Calculated properties

crystal & space group & functional & result \\
\hline
orthorhombic CuAsSe2 & #62 & r²SCAN+rVV10 & exfoliation energy per unit area 36.1 meV Å⁻²; layer exfoliation energy (ΔE_exf) 106 meV atom⁻¹; monolayer WF 4.54 eV; out-of-plane distance between a layer's outermost nuclei 5.19 Å; bulk interlayer spacing 7.38 Å \\
monoclinic Si2HI & #4 & r²SCAN+rVV10 & exfoliation energy per unit area 12.2 meV Å⁻²; layer exfoliation energy (ΔE_exf) 40 meV atom⁻¹; ionisation energy I of the free-standing layer 5.26 eV; monolayer electron affinity 3.76 eV \\
monoclinic PbGeS3 & #14 & r²SCAN+rVV10 & exfoliation energy per unit area 24.8 meV Å⁻²; layer exfoliation energy (ΔE_exf) 88 meV atom⁻¹; ionisation energy I of the free-standing layer 6.17 eV; monolayer electron affinity 3.52 eV \\
trigonal Ge5As2Te8 & #164 & r²SCAN+rVV10 & exfoliation energy per unit area 21.7 meV Å⁻²; layer exfoliation energy (ΔE_exf) 22 meV atom⁻¹; ionisation energy I of the free-standing layer 4.40 eV \\
triclinic Cu2C4N2H3SCl & #2 & r²SCAN+rVV10 & exfoliation energy per unit area 19.9 meV Å⁻²; layer exfoliation energy (ΔE_exf) 23 meV atom⁻¹; ionisation energy I of the free-standing layer 3.77 eV; monolayer electron affinity 2.38 eV \\
rhombohedral PtTe & #166 & r²SCAN+rVV10 & exfoliation energy per unit area 41.0 meV Å⁻²; layer exfoliation energy (ΔE_exf) 139 meV atom⁻¹; N(EF) of the monolayer 0.56 per eV per atom; monolayer WF 4.77 eV; out-of-plane distance between a layer's outermost nuclei 4.04 Å \\
tetragonal CaLaN & #129 & r²SCAN+rVV10 & exfoliation energy per unit area 63.5 meV Å⁻²; layer exfoliation energy (ΔE_exf) 152 meV atom⁻¹; N(EF) of the monolayer 0.56 per eV per atom; monolayer WF 2.84 eV; out-of-plane distance between a layer's outermost nuclei 7.34 Å \\
monoclinic Ba8Rh2Ir & #12 & r²SCAN+rVV10 & exfoliation energy per unit area 35.1 meV Å⁻²; layer exfoliation energy (ΔE_exf) 205 meV atom⁻¹; N(EF) of the monolayer 1.01 per eV per atom; monolayer WF 2.54 eV; out-of-plane distance between a layer's outermost nuclei 4.85 Å \\
triclinic CoTa2Se6 & #2 & r²SCAN+rVV10 & exfoliation energy per unit area 20.7 meV Å⁻²; layer exfoliation energy (ΔE_exf) 72 meV atom⁻¹; N(EF) of the monolayer 0.19 per eV per atom; valence–conduction band overlap in the monolayer 0.57 eV; monolayer WF 5.35 eV \\
rhombohedral Pt2TeSe & #160 & r²SCAN+rVV10 & exfoliation energy per unit area 41.9 meV Å⁻²; layer exfoliation energy (ΔE_exf) 134 meV atom⁻¹; N(EF) of the monolayer 0.57 per eV per atom; vacuum level difference between the two sides of the monolayer 0.45 eV; out-of-plane distance between a layer's outermost nuclei 3.96 Å \\
monoclinic CrICl2 & #12 & r²SCAN+U+rVV10 & exfoliation energy per unit area 13.2 meV Å⁻²; layer exfoliation energy (ΔE_exf) 57 meV atom⁻¹; ionisation energy I of the free-standing layer 6.86 eV \\
monoclinic MnVS4 & #12 & r²SCAN+rVV10 & exfoliation energy per unit area 22.9 meV Å⁻²; layer exfoliation energy (ΔE_exf) 74 meV atom⁻¹; N(EF) of the monolayer 0.20 per eV per atom; valence–conduction band overlap in the monolayer 0.69 eV; monolayer WF 6.01 eV \\
NbVTe4 & P2/m & r²SCAN+rVV10 & exfoliation energy per unit area 21.6 meV Å⁻²; layer exfoliation energy (ΔE_exf) 84 meV atom⁻¹; exfoliation energy E_exf referenced to a more stable stacking sequence 22.0 meV Å⁻²; N(EF) of the monolayer 0.29 per eV per atom; monolayer WF 5.02 eV \\
GePS & Pnna & r²SCAN+rVV10 & exfoliation energy per unit area 17.7 meV Å⁻²; layer exfoliation energy (ΔE_exf) 70 meV atom⁻¹; ionisation energy I of the free-standing layer 6.31 eV; monolayer electron affinity 3.95 eV; out-of-plane distance between a layer's outermost nuclei 3.15 Å \\